Calculated properties

r2SCAN predicts that AlTi6O3 (P-3m1) has a mass density of 4.81 g/cm^3, an energy above the lowest-energy combination of other phases of 80 meV/atom, a cohesive energy of 5.80 eV/atom and a D(EF) of 0.30 per eV per atom. r2SCAN+rVV10 gives Sr2SnTe4 (Ama2) a mass density of 5.17 g/cm^3, an energy above the lowest-energy combination of other phases of 48 meV/atom and a cohesive energy of 3.68 eV/atom. r2SCAN gives ZrCo2GaAl4 (I4/mmm) a mass density of 5.61 g/cm^3, an energy above the lowest-energy combination of other phases of 8 meV/atom, a cohesive energy of 4.58 eV/atom and a D(EF) of 0.36 per eV per atom. r2SCAN gives Ti2PSe2 (P63/mmc) a mass density of 4.75 g/cm^3, an energy above the lowest-energy combination of other phases of 26 meV/atom, a cohesive energy of 4.84 eV/atom and a D(EF) of 0.48 per eV per atom. r2SCAN+rVV10 predicts that HgZn3Te4 (Pmn21) has a mass density of 6.36 g/cm^3, an energy above the lowest-energy combination of other phases of 9 meV/atom and a cohesive energy of 2.39 eV/atom. r2SCAN+U+rVV10 gives W2Re2O13 (C2) a mass density of 6.42 g/cm^3 and an energy above the lowest-energy combination of other phases of 43 meV/atom. rev-vdW-DF2 gives NaBiMg2ZnTe5 (R3m) a mass density of 4.99 g/cm^3. r2SCAN predicts that Cu3Hg2Al3Te8 (P-4) has a mass density of 6.01 g/cm^3, an energy above the lowest-energy combination of other phases of 9 meV/atom and a cohesive energy of 2.96 eV/atom. PBEsol predicts that LuBiO2 (R-3m) has a mass density of 10.00 g/cm^3, an energy above the lowest-energy combination of other phases of 93 meV/atom and a D(EF) of 0.13 per eV per atom. r2SCAN+rVV10 predicts that Cs2AgVTe4 (Fddd) has a mass density of 4.99 g/cm^3, an energy above the lowest-energy combination of other phases of 20 meV/atom and a cohesive energy of 3.19 eV/atom. r2SCAN predicts that NaTa3N4 (P63/mmc) has a mass density of 11.49 g/cm^3, an energy above the lowest-energy combination of other phases of 179 meV/atom, a cohesive energy of 6.57 eV/atom and a D(EF) of 0.50 per eV per atom. PBEsol predicts that Sr3MgOs2Si3 (P4/nmm) has a mass density of 6.01 g/cm^3, an energy above the lowest-energy combination of other phases of 17 meV/atom and a D(EF) of 0.26 per eV per atom.